Formula, System, Theory, Remark, Result
isolated neutral Co–Br diatomic system, "spin-polarized (unrestricted), lowest state found", scalar-relativistic r2SCAN, -, number of unpaired electrons (n_α − n_β) at r = 0.6 Å 0.00; number of unpaired electrons (n_α − n_β) at r = 0.7 Å 0.00; number of unpaired electrons (n_α − n_β) at r = 0.8 Å 0.00; number of unpaired electrons (n_α − n_β) at r = 0.9 Å 0.00; number of unpaired electrons (n_α − n_β) at r = 1 Å 2; number of unpaired electrons (n_α − n_β) at r = 1.1 Å 2
isolated neutral Fe–Ru diatomic system, "spin-polarized (unrestricted), lowest state found", scalar-relativistic MP2, "less sure, as one determinant describes the pair poorly; unlike r2SCAN's", number of unpaired electrons (n_α − n_β) at r = 1.6 Å 0.00
single uncharged chromium atom in free space, "spin-polarized, lowest-energy state found", scalar-relativistic r2SCAN, -, net number of unpaired spins 6; highest occupied orbital energy -3.82 eV
isolated neutral O–Mo diatomic system, "spin-polarized (unrestricted), lowest state found", scalar-relativistic ωB97M-V, unlike r2SCAN's, number of unpaired electrons (n_α − n_β) at r = 0.15 Å 0.00; number of unpaired electrons (n_α − n_β) at r = 0.8 Å 0.00; number of unpaired electrons (n_α − n_β) at r = 1.5 Å 2
isolated neutral H–Na diatomic system, "spin-polarized (unrestricted), lowest state found", scalar-relativistic r2SCAN, -, number of unpaired electrons (n_α − n_β) at r = 0.05 Å 0.00; number of unpaired electrons (n_α − n_β) at r = 0.07 Å 0.00; number of unpaired electrons (n_α − n_β) at r = 0.1 Å 0.00; number of unpaired electrons (n_α − n_β) at r = 0.125 Å 0.00; number of unpaired electrons (n_α − n_β) at r = 0.15 Å 0.00; number of unpaired electrons (n_α − n_β) at r = 0.2 Å 0.00
an isolated pair of neutral Br and Ta atoms, "lowest electronic state found, spin-unrestricted", scalar-relativistic Hartree-Fock, unlike r2SCAN's, number of unpaired electrons (n_α − n_β) at r = 1.6 Å 2; number of unpaired electrons (n_α − n_β) at r = 1.8 Å 4
isolated neutral Ru–Ag diatomic system, "spin-polarized (unrestricted), lowest state found", scalar-relativistic ωB97M-V, unlike r2SCAN's, number of unpaired electrons (n_α − n_β) at r = 1.5 Å 1; number of unpaired electrons (n_α − n_β) at r = 1.6 Å 1
isolated neutral Rb–Tc diatomic system, "spin-polarized (unrestricted), lowest state found", scalar-relativistic PBE0, unlike r2SCAN's, number of unpaired electrons (n_α − n_β) at r = 0.3 Å 2; number of unpaired electrons (n_α − n_β) at r = 1.6 Å 2; number of unpaired electrons (n_α − n_β) at r = 1.8 Å 2
isolated neutral V–Ir diatomic system, "spin-polarized (unrestricted), lowest state found", scalar-relativistic MP2, unlike r2SCAN's, number of unpaired electrons (n_α − n_β) at r = 0.35 Å 0.00
isolated neutral Se–W diatomic system, "spin-polarized (unrestricted), lowest state found", scalar-relativistic ωB97M-V, unlike r2SCAN's, number of unpaired electrons (n_α − n_β) at r = 2.2 Å 2
isolated neutral P–Ca diatomic system, "spin-polarized (unrestricted), lowest state found", scalar-relativistic r2SCAN, -, number of unpaired electrons (n_α − n_β) at r = 1 Å 1; number of unpaired electrons (n_α − n_β) at r = 1.1 Å 1; number of unpaired electrons (n_α − n_β) at r = 1.2 Å 1; number of unpaired electrons (n_α − n_β) at r = 1.3 Å 1; number of unpaired electrons (n_α − n_β) at r = 1.4 Å 1; number of unpaired electrons (n_α − n_β) at r = 1.5 Å 1
isolated neutral Fe–Pb diatomic system, "spin-polarized (unrestricted), lowest state found", scalar-relativistic r2SCAN, "spin-contaminated, so the true ground state's may differ", number of unpaired electrons (n_α − n_β) at r = 2 Å 2; number of unpaired electrons (n_α − n_β) at r = 2.2 Å 2; number of unpaired electrons (n_α − n_β) at r = 2.4 Å 2
isolated neutral Ne–Ru diatomic system, "spin-polarized (unrestricted), lowest state found", scalar-relativistic CCSD(T), unlike r2SCAN's, number of unpaired electrons (n_α − n_β) at r = 0.25 Å 0.00
isolated neutral Al–Pb diatomic system, "spin-polarized (unrestricted), lowest state found", scalar-relativistic r2SCAN, -, number of unpaired electrons (n_α − n_β) at r = 0.6 Å 1; number of unpaired electrons (n_α − n_β) at r = 0.7 Å 1; number of unpaired electrons (n_α − n_β) at r = 0.8 Å 1; number of unpaired electrons (n_α − n_β) at r = 0.9 Å 1; number of unpaired electrons (n_α − n_β) at r = 1 Å 1; number of unpaired electrons (n_α − n_β) at r = 1.1 Å 1
isolated neutral Sr–Au diatomic system, "spin-polarized (unrestricted), lowest state found", scalar-relativistic r2SCAN, -, number of unpaired electrons (n_α − n_β) at r = 0.8 Å 1; number of unpaired electrons (n_α − n_β) at r = 0.9 Å 1; number of unpaired electrons (n_α − n_β) at r = 1 Å 1; number of unpaired electrons (n_α − n_β) at r = 1.1 Å 1; number of unpaired electrons (n_α − n_β) at r = 1.2 Å 1; number of unpaired electrons (n_α − n_β) at r = 1.3 Å 1
isolated neutral Sr–Ta diatomic system, "spin-polarized (unrestricted), lowest state found", scalar-relativistic PBE0, unlike r2SCAN's, number of unpaired electrons (n_α − n_β) at r = 0.9 Å 1; number of unpaired electrons (n_α − n_β) at r = 1.8 Å 1
isolated neutral Fe–Lu diatomic system, "spin-polarized (unrestricted), lowest state found", scalar-relativistic MP2, "less sure, as one determinant describes the pair poorly; unlike r2SCAN's", number of unpaired electrons (n_α − n_β) at r = 1.8 Å 3; number of unpaired electrons (n_α − n_β) at r = 2 Å 3
isolated neutral S–Se diatomic system, "spin-polarized (unrestricted), lowest state found", scalar-relativistic r2SCAN, -, number of unpaired electrons (n_α − n_β) at r = 1.8 Å 2; number of unpaired electrons (n_α − n_β) at r = 2 Å 2
isolated neutral Cu–Nb diatomic system, "spin-polarized (unrestricted), lowest state found", scalar-relativistic r2SCAN, -, number of unpaired electrons (n_α − n_β) at r = 0.3 Å 2; number of unpaired electrons (n_α − n_β) at r = 0.35 Å 2; number of unpaired electrons (n_α − n_β) at r = 0.4 Å 2; number of unpaired electrons (n_α − n_β) at r = 0.45 Å 2; number of unpaired electrons (n_α − n_β) at r = 0.5 Å 2; number of unpaired electrons (n_α − n_β) at r = 0.6 Å 4
isolated neutral Ni–Mo diatomic system, "spin-polarized (unrestricted), lowest state found", scalar-relativistic r2SCAN, "spin-contaminated, so the true ground state's may differ", number of unpaired electrons (n_α − n_β) at r = 2 Å 4; number of unpaired electrons (n_α − n_β) at r = 2.2 Å 4
an isolated pair of neutral Cd and W atoms, "lowest electronic state found, spin-unrestricted", scalar-relativistic r2SCAN, -, number of unpaired electrons (n_α − n_β) at r = 1 Å 2; number of unpaired electrons (n_α − n_β) at r = 1.1 Å 4; number of unpaired electrons (n_α − n_β) at r = 1.2 Å 4; number of unpaired electrons (n_α − n_β) at r = 1.3 Å 4; number of unpaired electrons (n_α − n_β) at r = 1.4 Å 4; number of unpaired electrons (n_α − n_β) at r = 1.5 Å 4
an isolated pair of neutral Ne and Rh atoms, "lowest electronic state found, spin-unrestricted", scalar-relativistic PBE0, unlike r2SCAN's, number of unpaired electrons (n_α − n_β) at r = 2 Å 1
an isolated pair of neutral O and Ru atoms, "lowest electronic state found, spin-unrestricted", scalar-relativistic CCSD(T), unlike r2SCAN's, number of unpaired electrons (n_α − n_β) at r = 0.6 Å 0.00; number of unpaired electrons (n_α − n_β) at r = 1.3 Å 0.00; number of unpaired electrons (n_α − n_β) at r = 1.4 Å 0.00; number of unpaired electrons (n_α − n_β) at r = 1.5 Å 2
isolated neutral F–Si diatomic system, "spin-polarized (unrestricted), lowest state found", scalar-relativistic ωB97M-V, unlike r2SCAN's, number of unpaired electrons (n_α − n_β) at r = 0.125 Å 1